Simulation summary

An O atom (neighbours Zn at 1.91 Å (which has 4 O), Zn at 1.92 Å (4 O), Zn at 1.95 Å (3 O), Zn at 2.01 Å (4 O); 2.63 Å from the defect) at an O vacancy holding one H (charge +1; as H on metal; the missing O was bonded to 4 Zn; nearest metals Zn at 1.9 Å, Zn at 2.0 Å, Zn at 2.0 Å, Zn at 2.6 Å and In at 3.0 Å) in a-In-Zn-O (cation ratio In:Zn = 1:5) was studied in LAK ΔSCF on r2SCAN geometries (remark: not checked against measurements; a learned potential made the glass; without the cell's charged background, about 0.2 eV higher per unit of positive charge), where its O 1s XPS binding energy shift vs. the mean over O atoms in the defect-free film equals 0.34 eV.
Within r2SCAN + one-dimensional multiphonon theory with HSE06 coupling, Mn on Ti's site in anatase TiO2 (I41/amd) (net spin 3 μB at charge 0 and 4 μB at charge -1) (remark: other routes probably dominate; such values missed their lab check badly, and real capture can be far faster) is found to have a direct NMP electron capture cross section, 300 K, charge state 0 of 1.7e-20 cm².
Within HSE06-D3(BJ)//r2SCAN+rVV10, the reaction O-H* + SiH2(NEt2)2 → O-SiH2(NEt2)* + HNEt2 (first ligand exchange) on hydroxylated monoclinic HfO2(-111), with 2.3 terminal OH, 2.3 bridging OH and 2.3 H2O per nm² (1.31 nm² cell) (remark: r2SCAN+rVV10 missed its lab check on barriers; a lower path may exist; other bonds change too) is found to have a transition-state energy relative to the adsorbed state of 1.14 eV, an E$_{TS}$ relative to separated reactants of -0.09 eV, an E$_b$,rev from an intermediate state of 1.49 eV and an E$_a$,overall incl. desorption (largest energy increase from any state to a later one) of 1.14 eV.
Within r2SCAN+rVV10, the band of the symmetric Mo-O stretch of O bonded to Ga and Mo (mixed with the Ga-O stretch of O bonded to Ga and Mo; one mode per cell) at the reacting site after the step MoO2Cl2 → MoO2Cl* + Cl* on Ga$_2$O$_3$(010) (β phase, clean surface) (supercell cross-section 1.4 nm²) (remark: not checked against measurements; other bonds also changed, which the equation doesn't show; the product may have lower forms) is found to have an integrated IR absorption intensity per cell, polarised along the surface normal of 51 km/mol.
Within PBEsol, the band of the C-O stretch of CO bonded to Ru (the higher in wavenumber of 2 such; one mode per cell) at the reacting site after the step Ru(chd)(CO)3 → Ru(chd)(CO)2* + CO (chd = 1,3-cyclohexadiene) on α-cristobalite SiO$_2$(101) with a single-silanol density of 4.9 nm⁻² (supercell cross-section 1.6 nm²) (remark: the product may have lower forms) is found to have an average length of the stretching bonds of 1.172 angstrom.
Within r2SCAN, an O atom (bonded to 2 In and 1 Ga; 2.70 Å from the defect) at interstitial H (charge -1; as H on metal; nearest metals Ga at 1.6 Å, In at 2.3 Å, In at 2.9 Å, In at 3.5 Å and In at 3.6 Å) in a-In-Ga-O (cation ratio In:Ga = 2:1) (remark: not checked against measurements; a learned potential made the glass; usually not the lowest form at this charge; includes a lasting rearrangement of the glass; without the cell's charged background, about 0.2 eV higher per unit of positive charge; with the core hole its sign may differ) is found to have an O 1s binding energy shift in the initial-state approximation, relative to the O mean in the pristine film of -0.04 eV and an initial-state O 1s core-level shift (CLS) from the same atom's binding energy in the pristine structure of -0.06 eV.
An O atom (bonded to 2 In and 2 Ga; 3.84 Å from the defect) at interstitial H (charge -1; as a hydroxyl; nearest metals Ga at 2.2 Å, Ga at 2.3 Å, Ga at 2.3 Å, Ga at 2.6 Å and Ga at 2.7 Å) in a-In-Ga-O (cation ratio In:Ga = 1:5) was studied in r2SCAN (remark: such values missed their lab check; a learned potential made the glass; metals trap two of the electrons, and in HSE06 such forms are almost never as stable as charge +1; includes a lasting rearrangement of the glass), where its NQCC C_Q for ¹⁷O equals 3.67 MHz and its asymmetry parameter η of the electric field gradient tensor equals 0.73.
Within LAK on r2SCAN geometries, an O atom (neighbours Zn at 1.99 Å (which has 4 O), Zn at 2.00 Å (5 O), Zn at 2.02 Å (5 O), In at 2.09 Å (2 O); 3.21 Å from the defect) at an O vacancy holding one H (charge 0; as H on metal; the missing O was bonded to 2 In and 2 Zn; nearest metals In at 1.6 Å, In at 2.1 Å, Zn at 2.3 Å, Zn at 3.1 Å and Zn at 3.5 Å) in amorphous InGaZnO_x (In/Ga/Zn molar ratio 5/1/6) (remark: a learned potential made the glass; it may ionize in a larger cell; this form is never the stable one in HSE06) is found to have a s-like net spin within the atom's PAW radius of 0.005 electrons and an on-site p spin magnetisation within the PAW radius of 0.061 electrons.
Within r2SCAN-D4/SMD//B3LYP-D4, the aqueous cleavage of the Si-Ge bond of SiH2(GeH3)-GeH3 (a cluster model of SiGe) by HF2⁻ (no further explicit waters, etchant at 1 mol/L, associative path) (remark: this method missed its lab check; with so few waters the barrier may be far off; ωB97M-V's barriers for Ge and SiGe are far above those from measured etch rates) is found to have a ΔG‡(25 °C, largest rise from reactants or any earlier minimum) of 65.0 kJ mol⁻¹ and a decadic logarithm of the Eyring–Polanyi rate per bond in s⁻¹ at 25 °C with etchant at 1 mol dm⁻³ of 1.4.
CoCp(CO)2 adsorbed on a free monolayer of h-BN (intact molecule, surface coverage 0.74 nm^-2) was studied in r2SCAN+rVV10 (remark: not checked against measurements), where its adsorption energy, defined as E(adsorbate/surface) − E(surface) − E(free adsorbate) equals -0.52 eV.
A S$_\text{N}$-Hf$_\text{Al}$ pair in AlN (lowest-energy configuration for each charge state) was studied in HSE06 (remark: not checked against measurements), where its formation energy relative to the unstrained crystal at -1.5% hydrostatic volume strain, defect charge 0 equals 425 meV, its formation energy relative to the unstrained crystal at +1.5% hydrostatic volume strain, defect charge 0 equals -412 meV, its ΔE$_{form}$ (-2% biaxial strain, (001) plane, q = 0) equals 863 meV, its ΔE$_{form}$ (+2% biaxial strain, (001) plane, q = 0) equals -844 meV, its formation enthalpy change of the defect in charge state 0 with uniaxial loading along [100] to -1% strain, preferred orientation equals 149 meV and its formation enthalpy change of the defect in charge state 0 with uniaxial loading along [100] to +1% strain, preferred orientation equals -155 meV.
An O atom (bonded to 3 Ga; 3.47 Å from the defect) at an O vacancy holding two H (charge 0; as two H on metals; the missing O was bonded to 2 Ga and 2 Zn; nearest metals Zn at 1.7 Å, Ga at 2.0 Å, Ga at 2.2 Å, Zn at 2.4 Å and Zn at 3.5 Å) in a-Ga-Zn-O (cation ratio Ga:Zn = 2:1) was studied in r2SCAN (remark: such values missed their lab check; a learned potential made the glass), where its NQCC C_Q for ¹⁷O equals 4.59 MHz and its asymmetry parameter η of the electric field gradient tensor equals 0.35.
Vacancy-assisted Y migration in HfB$_2$ (P6/mmm, no. 191) (substitutional on the Hf site, paired with V_Hf) was studied in r2SCAN (remark: not checked against measurements; may not be converged with the cell's size), where its vacancy–solute binding energy, positive for attraction equals -0.18 eV.
F$_\text{P}$ in zinc-blende BP (F$\bar{4}$3m, no. 216) (off-site F, q = +1, total spin moment 1 μ$_B$) was studied in r2SCAN + T-matrix (remark: not checked against measurements; leaves out scattering by the defect's spin or reorientation), where its lowest resonance frequency of phonon scattering from scattering phase shifts, sharp and broad resonances alike equals 4.3 THz.
outward migration of N at the tetragonal MoSi$_2$(110) surface with mixed Mo/Si termination (9.3 N/nm² adlayer (5/cell), weakest-bound atom, 2.15–4.3 Å deep → subsurface ≤ 2.15 Å deep, most stable site of each range, rest on the surface) was studied in r2SCAN+rVV10 on rescaled rev-vdW-DF2 geometries (remark: not checked against measurements; the layer reconstructs the surface, and other reconstructions may be lower), where its overall activation barrier E$_a$ (not ZPE-corrected) equals 0.82 eV.
Br-covered Mo(211) at a coverage of 12.4 Br atoms/nm², starting from the clean surface (0.97 nm^2 surface supercell) was studied in r2SCAN+rVV10 (remark: a rebuilt layer, which a real surface needn't reach; r2SCAN+rVV10's magnetism here may be an artefact), where its Q$_{Bader}$ (mean) of added Br bound to 2 Mo equals -0.46 e and its d_Br-Mo (avg.), added Br bound to 2 Mo equals 2.588 angstrom.